Computed values

According to r2SCAN, the (10-12) face of Ta2CP (#194) has a surface energy of 2.22 J m⁻².
According to r2SCANh, ordered Mg0.5Zn0.5In2GeN4 (#81) has an ε∞ of 6.01, a minimum optical phonon frequency at q = 0 of 103 cm^-1 and a highest zone-centre vibrational frequency including the LO shift of 742 cm^-1.